Crystal; Symmetry; System; Method; Remark; Result
YGaI4; C2/m; neutral O interstitial, 36-atom cell, from the pure elements; N12; doubtful: it includes the strain energy of another functional's geometry; defect formation enthalpy ΔHf -1.8 eV
AlGaS2Se; No. 9; -; r²SCAN+D3(BJ); doubtful: it includes the strain energy of another functional's geometry; ΔEf -1.0 eV atom⁻¹
MgPd2As (001); No. 63; d_slab = 10.8 Å; PBEsol; -; surface energy 1.5 J m⁻²
RhNi4Cu15; No. 123; -; PBEsol; -; bulk modulus B0 186 GPa